Calculated properties

When the (10-10) surface of Ca2Pd4InSn [P-3m1] (7.9 Å film) is calculated with rMS-RPBEl, the E_vac − EF is 3.25 eV. We ran HSE12s on a (110)-oriented film of Sn3AsTe2 (roughly 12 angstroms thick, using the ordered phase's crystallographic axes, outermost tin atoms replaced by titanium) (remark: doubtful: this k-mesh is coarse for a metal) and found that its E_vac − EF is 4.49 eV. When La3Ru2Cu4 (1 1 0) [C2/m] (7.8 Å thick) is calculated with optB86b-vdW, the E_vac − EF is 3.31 eV. We ran vdW-DF-C09 on ScNi2Ge2 (1 0 0) [I4/mmm] (3.9 Å thick) and found that its E_vac − EF is 4.35 eV. When the (001) surface of IrCo2 [C2/m] (11.6 Å film) is calculated with r²SCAN (remark: doubtful), the E_vac − EF is 5.14 eV. We ran HSE06 on a (110)-oriented film of ZrTiCu (~9 Å thick, outermost Cu replaced by Li) (remark: doubtful) and found that its E_vac − EF is 3.16 eV. When SrRh2 (10-10) [P6_3/mmc] (9.3 Å thick) is calculated with LDA, the E_vac − EF is 1.99 eV. We ran vdW-DF2 on Ni2Cu13 (0 1 0) [P-1] (10.7 Å thick) and found that its E_vac − EF is 4.71 eV.